## SiHCl2(ads) on (Co,Si)-terminated CoSi(100) with Cl preadsorbed at 8.5 nm⁻², 1.17 nm² cell
rev-vdW-DF2 results
remark: the surface itself rearranges; the layer rearranges into a higher form than its reference, and a lower one may exist
minimum adsorbate–surface Si–Co distance: 2.33 Å
length of the longest Cl-Si bond within the adsorbed species: 2.12 Å
r(Si–H) within the adsorbate: 1.48 Å

## SiHCl2 adsorbed on Si-terminated CoSi2(111)
rev-vdW-DF2 results
minimum adsorbate–surface Si–Co distance: 2.31 Å
d_min(Si_ads-Si_surf): 2.86 Å
r(Cl–Si) within the adsorbate: 2.11 Å
r(Si–H) within the adsorbate: 1.50 Å